First-principles data

Compound; Symmetry; System; Theory; Remark; Activation energy for net-transport (non-tracer) diffusion of Pt in the basal plane at 300 °C [eV]; log10 of the mass-transport (not tracer) diffusion coefficient of Pt in cm²/s at 100 °C in the basal plane; log10 of the mass-transport (not tracer) diffusion coefficient of Pt in cm²/s at 300 °C in the basal plane; log10 of the mass-transport (not tracer) diffusion coefficient of Pt in cm²/s at 400 °C in the basal plane
Pt2Al3; P-3m1; 0.2 at.% excess Pt; PBEsol + transition-state theory with r2SCAN vibrations; "the same calculation in r2SCAN missed its lab check on diffusion in compounds; a lower path may exist"; 2.19; -33.0; -22.7; -19.8